When InGe2Te3 (Immm) (+3% biaxial strain in the (001) plane) is calculated with r2SCAN (remark: doubtful), the E_strain is 13.35 meV/atom.
We ran evGW0@PBEsol on rhombohedral Ca2BiI (R-3m, rhombohedral) (cell parameters taken from Sr2BiI) and found that its calculated E_g^dir is 1.810 eV.
When triclinic GaB4As3PSb (P1, triclinic) (at 6 gigapascals) is calculated with PBEsol (remark: doubtful), the average electron effective mass is 0.30 m0.
When CrFe2Si3 (Cmmm) is calculated with MS-B86bl, the cell volume per atom is 13.6 Å³/atom.
When orthorhombic Pb2Zn2S3Te (Amm2, orthorhombic) is calculated with GLLB-SC, the calculated E_g^dir is 1.969 eV.
We ran r2SCAN0 on triclinic ordered Zn0.5Mg0.5Se (P1, triclinic) (remark: doubtful: it includes the strain energy of another functional's geometry) and found that its ΔE relative to the Pmc21 configuration is 2.527 meV/atom.
We ran MS2 on monoclinic CdSn2O2I2 (C2/m, monoclinic) (cell parameters taken from CdSn2O2Br2) and found that its calculated E_g^dir is 1.584 eV.
When HfAuAg (I4mm) is calculated with OFR2 (remark: doubtful: it includes the strain energy of another functional's geometry), the enthalpy of formation is -0.33 eV atom⁻¹.
When monoclinic Mn3Fe9NiPd2 (Cm, monoclinic) (cell parameters taken from Mn3Fe9Co2Ni) is calculated with PBEsol (remark: doubtful), the average nearest-neighbor distance ⟨d_NN⟩ is 2.344 Å and the average Pd-site bond length (12 nearest neighbors) is 2.490 Å.
We ran PBEsol on Nb5CuAl4 (P4/mmm) (+1.6% biaxial strain in the (110) plane, other dimensions held) and found that its calculated bandgap energy is 0.00 eV.
We ran PBEsol on hexagonal LiSr2AgP2 (P-6m2, hexagonal) (cell parameters taken from LiBa2AgP2) and found that its bulk modulus B is 33 GPa.
We ran PBEsol on orthorhombic Ti5Ga (Cmmm, orthorhombic) and found that its θ_D from the mean sound velocity is 394.9 K.
We ran PBEsol on triclinic KRbSe2O8F2 (P1, triclinic) ((010) biaxial strain, ε = -3%) and found that its cell volume per atom is 16.4 Å³/atom.
When triclinic CdS2O7 (P-1, triclinic) is calculated with PBEsol (remark: doubtful), the harmonic mean of the directional hole effective masses is 3.414 m0.
When orthorhombic CuPt (Pmma, orthorhombic) is calculated with r2SCAN, the enthalpy of formation is -0.13 eV atom⁻¹.
When Pt2PdSe6 (P-31c) is calculated with rVV10, the enthalpy of formation is -0.32 eV atom⁻¹.
We ran r2SCAN on tetragonal Sr4Ir4Ga2SnGe (I4mm, tetragonal) and found that its calculated density is 8.321 g/cc, its average nearest-neighbor distance ⟨d_NN⟩ is 2.759 Å, its unit cell dimension a is 6.195 Å, its unit-cell parameter c is 15.08 Å and its average Sn-site bond length (4 nearest neighbors) is 2.664 Å.
We ran PBEsol on monoclinic Sr2CaO2I2 (C2/m, monoclinic) and found that its calculated density is 4.560 g/cc, its average nearest-neighbor distance ⟨d_NN⟩ is 2.530 Å, its unit cell dimension a is 12.99 Å, its lattice parameter b is 4.111 Å, its unit-cell parameter c is 8.172 Å and its cell angle beta (conventional cell) is 123.2 deg.
We ran HSE06 on Rb2GeClBr5 (I4mm) and found that its calculated E_g^dir is 2.129 eV.
When tetragonal Th2NiSnN2As2 (P-4m2, tetragonal) is calculated with BEEF-vdW, the reflectance R at λ = 589 nm is 43.47 %, the optical constant n at 589 nm is 4.311, the imaginary refractive index (589 nm) is 1.516, the optical constant n at 193 nm is 1.160 and the imaginary refractive index (193 nm) is 2.271.
When beta-KrF2 (at 3 gigapascals) is calculated with mTASK, the harmonic mean of the directional hole effective masses is 1.874 m0.
We ran SevenNet-0 (machine-learned potential) on orthorhombic Zn2Pd3Pt3 (Pmmm, orthorhombic) and found that its frequency of the lowest Γ-point optical mode (negative values denote imaginary frequencies) is 67.54 cm^-1.
When Nb2RuCo3Si4 (P-4m2) (at 15 GPa) is calculated with LDA, the density of electronic states g(E) within roughly 0.2 eV on either side of the Fermi level is 0.439 states/eV per atom.
When trigonal Fr2KI3 (P-3m1, trigonal) (ordering with P-3m1 symmetry, 17% of pairs unlike) is calculated with PBEsol, the ΔE relative to the P-3m1 ordered structure (33% unlike pairs) is 0.039 meV/atom.